We ran ωB97X-D3(BJ) on the gas-phase abstraction Ru(EtCp)(dmpd) + F → Ru(CH3C(CH2)CHC(CH2)CH2)(EtCp) + HF (dmpd: 2,4-dimethylpentadienyl) and found that its activation entropy at 298 K and 1 bar (from separated reactants, doublet path) is -128.6 J/(mol K) and its zero-point contribution to the activation enthalpy (from separated reactants, doublet path) is -12.0 kJ/mol.
We ran ωB97X-D3(BJ) on the gas-phase formation of SiHF3 and GeH3F from SiF4 and GeH4 via ligand exchange and found that its activation entropy at 298 K and 1 bar (from separated reactants, singlet path) is -121.4 J/(mol K) and its zero-point contribution to the activation enthalpy (from separated reactants, singlet path) is 6.4 kJ/mol.
When the gas-phase reaction Rh(C2H4)2Cp + CH3SH = Rh(C2H4)2(CH3S) + CpH is calculated with ωB97X-D3(BJ), the activation entropy at 298 K and 1 bar (from separated reactants, singlet path) is -172.2 J/(mol K) and the zero-point contribution to the activation enthalpy (from separated reactants, singlet path) is -4.3 kJ/mol.
When the gas-phase addition of SiH2Cl2 onto Nb((CH3)3CN)(N(CH3)2)3, yielding the adduct Nb(SiH2ClNC(CH3)3)(N(CH3)2)3Cl is calculated with ωB97X-D3(BJ), the activation entropy at 298 K and 1 bar (from separated reactants, singlet path) is -209.6 J/(mol K) and the zero-point contribution to the activation enthalpy (from separated reactants, singlet path) is 10.9 kJ/mol.
When the gas-phase protolysis SiBr4 + H2O2 → SiBr3OOH + HBr is calculated with ωB97X-D3(BJ), the activation entropy at 298 K and 1 bar (from separated reactants, singlet path) is -155.9 J/(mol K) and the zero-point contribution to the activation enthalpy (from separated reactants, singlet path) is -5.8 kJ/mol.
When the gas-phase reaction Ru(C2H5)Cp(CO)2 + Si(CH3)(OSiH3)3 → Ru(CH3)Cp(CO)2 + Si(OSiH3)3(CH2CH3) (second reactant: a molecular model of a methyl; surface modeled: a low-k organosilicate) is calculated with ωB97X-D3(BJ), the activation entropy at 298 K and 1 bar (from separated reactants, singlet path) is -224.6 J/(mol K) and the zero-point contribution to the activation enthalpy (from separated reactants, singlet path) is 0.0 kJ/mol.
We ran ωB97X-D3(BJ) on the gas-phase formation of MoH(O)2Br and GeH3Br from MoO2Br2 and GeH4 via ligand exchange and found that its activation entropy at 298 K and 1 bar (from separated reactants, singlet path) is -141.9 J/(mol K) and its zero-point contribution to the activation enthalpy (from separated reactants, singlet path) is 5.1 kJ/mol.
When the gas-phase abstraction Co(Me-amd)2 + OH → Co(CH3NC(CH2)NCH3)(Me-amd) + H2O (Me-amd: N,N'-dimethylacetamidinate) is calculated with ωB97X-D3(BJ), the activation entropy at 298 K and 1 bar (from separated reactants, quintet path) is -143.2 J/(mol K) and the zero-point contribution to the activation enthalpy (from separated reactants, quintet path) is -4.0 kJ/mol.